Calculated properties

tantalum tungsten molybdenum sulfide Ta2WMoS8 (space group Pmm2), (010) biaxial strain, ε = -3%
functional: r²SCAN+D3(BJ)
atomic volume: 17.7 Å³/atom